Calculated properties

r²SCAN+rVV10 on rescaled rev-vdW-DF2 geometries predicts that F substituting for one Si atom at a depth of 4.6 Å in Si/Ti-terminated C54-TiSi2(131) (axes a < b < c) (remark: the same calculation in rev-vdW-DF2 missed its lab check on pure metals) has a F-for-Si substitutional energy with μ(F) = E(HF, gas) − ½E(H2, gas) and μ(Si) = E(solid Si) per atom of 1.84 eV.

RPBE on rescaled rev-vdW-DF2 geometries predicts that Hf substituting for one Rh atom at a depth of 2.2 Å in Rh(111) (remark: the same calculation in rev-vdW-DF2 missed its lab check on pure metals) has a reaction energy ΔE for host + Hf(s) → Hf-substituted host + Rh(s) of -2.92 eV and a ΔE_seg (this site minus the equivalent site at 4.3 Å depth) of -0.56 eV.

r²SCAN+rVV10 on rescaled rev-vdW-DF2 geometries predicts that O_Nb in NbSi2(10-12) (Si-terminated, site depth 4.1 Å) (O relaxes off the site) (remark: the same calculation in rev-vdW-DF2 missed its lab check on pure metals) has an O_Nb defect formation energy with chemical potentials from gas-phase H2O minus H2 for O and the elemental solid for Nb of 4.36 eV.

RPBE on rescaled rev-vdW-DF2 geometries predicts that I in place of one Mo atom 0.1 Å below the Mo/Si-terminated tetragonal MoSi2(110) surface (I relaxes off the site) (remark: the same calculation in rev-vdW-DF2 missed its lab check on pure metals; metastable, as the impurity lies lower away from the site) has an I-for-Mo substitutional energy with μ(I) = E(HI, gas) − ½E(H2, gas) and μ(Mo) = E(solid Mo) per atom of 0.87 eV and a ΔE_seg (this site minus the equivalent site at 4.6 Å depth) of -7.56 eV.

RPBE on rescaled rev-vdW-DF2 geometries gives Br in place of one Cu atom 1.8 Å below the Cu(100) surface (remark: the same calculation in rev-vdW-DF2 missed its lab check on pure metals; metastable, as the impurity lies over 1 eV lower away from the site) a Br-for-Cu substitutional energy with μ(Br) = E(HBr, gas) − ½E(H2, gas) and μ(Cu) = E(solid Cu) per atom of 2.69 eV and a ΔE_seg (this site minus the equivalent site at 5.4 Å depth) of 0.14 eV.

r²SCAN+rVV10 on rescaled rev-vdW-DF2 geometries predicts that Ru substituting for one Mo atom at a depth of 1.4 Å in Mo(100) (remark: the same calculation in rev-vdW-DF2 missed its lab check on pure metals) has a reaction energy ΔE for host + Ru(s) → Ru-substituted host + Mo(s) of 0.54 eV and a ΔE_seg (this site minus the equivalent site at 4.6 Å depth) of 0.13 eV.

rev-vdW-DF2 gives Si_Ni antisite 3.3 Å below the Ni/Si-terminated NiSi(010) surface (axes b < a < c) (remark: this method missed its lab check on pure metals) a ΔE for host + Si(s) → host with Si replacing one Ni + Ni(s, ferromagnetic) of 2.52 eV and a ΔE_seg (this site minus the equivalent site at 5.0 Å depth) of -0.07 eV.

rev-vdW-DF2 gives the Zr_Ni defect 2.1 Å beneath the Al/Ni-terminated (110) surface of NiAl (remark: this method missed its lab check on pure metals) a ΔE for host + Zr(s) → host with Zr replacing one Ni + Ni(s, ferromagnetic) of 1.93 eV and a ΔE_seg (this site minus the equivalent site at 4.2 Å depth) of -0.56 eV.

r²SCAN+rVV10 on rescaled rev-vdW-DF2 geometries predicts that Zn in place of one Ir atom 3.5 Å below the Si-terminated IrSi(011) surface (axes b < a < c) (remark: the same calculation in rev-vdW-DF2 missed its lab check on pure metals; a whole plane shifted sideways, so it may depend on the slab's size) has a reaction energy ΔE for host + Zn(s) → Zn-substituted host + Ir(s) of 0.93 eV.

rev-vdW-DF2 gives Cu substituting for one Ni atom 3.4 Å beneath the (100) surface of ferromagnetic Ni (remark: this method missed its lab check on pure metals) a ΔE for host + Cu(s) → host with Cu replacing one Ni + Ni(s, ferromagnetic) of 0.17 eV and a ΔE_seg (this site minus the equivalent site at 5.2 Å depth) of 0.03 eV.

RPBE on rescaled rev-vdW-DF2 geometries predicts that W-substituted TaSi2(10-12) (Si-terminated, one Si → W, site depth 1.9 Å) (remark: the same calculation in rev-vdW-DF2 missed its lab check on pure metals) has a reaction energy ΔE for host + W(s) → W-substituted host + Si(s) of 2.00 eV and a ΔE_seg (this site minus the equivalent site at 4.2 Å depth) of -0.28 eV.

BEEF-vdW on rescaled rev-vdW-DF2 geometries gives Sc in place of one Al atom in the top plane of the Al/Sc-terminated Al3Sc(111) surface (remark: the same calculation in rev-vdW-DF2 missed its lab check on pure metals) a reaction energy ΔE for host + Sc(s) → Sc-substituted host + Al(s) of 0.27 eV and a ΔE_seg (this site minus the equivalent site at 4.9 Å depth) of -0.51 eV.